OH-terminated amorphous SiO₂ (4.1 OH nm⁻²), MoF6 adsorbed on a full inhibitor layer of butylphosphonic acid (bound by BuPO3H2 + OH* → PC4H10O3* + H2O; 3.4 per nm²), 1.45 nm² supercell by r2SCAN+rVV10 (remark: not checked against measurements; one patch of a glass that a learned potential made; the slab has a lower form) => adsorption energy of the intact molecule, negative when bound -0.98 eV